Computed values

r²SCAN+rVV10 gives the reaction Al-O + CH3OH → Al-OCH3 + H-O of one molecule with one Al-O bond in amorphous phase of Al2O3 (at one 1.81 Å bond picked as typical, with the attacked Al bonded to 4 O, and the leaving O to 4 Al at angles of 105°, 106° and 109° to the bond, in the product) (remark: a learned potential made the glass; other bonds change too) an Al–O distance (attacked atom to leaving atom) of 3.04 Å, an Al···O separation of the attacked centre and the guest molecule's O of 1.81 Å, an O(molecule)–H(transferred) distance of 3.05 Å and a distance d(O–H) between the leaving and transferred atoms of 0.98 Å.

r²SCAN+rVV10 gives the reaction Al-O + HF → Al-F + H-O of one molecule with one Al-O bond in amorphous Zr2Al2O7 (at one 1.74 Å bond picked for a low transition state, with the attacked Al bonded to 4 O, and the leaving O to 2 Al and 1 Zr at angles of 115° and 129° to the bond, in the product) (remark: a learned potential made the glass; other bonds change too; the molecule splits at another bond first; the attacked bond doesn't fully break) an Al–O distance (attacked atom to leaving atom) of 1.89 Å, an Al···F separation of the attacked centre and the guest molecule's F of 1.80 Å, a F(molecule)–H(transferred) distance of 2.26 Å and a distance d(O–H) between the leaving and transferred atoms of 1.00 Å.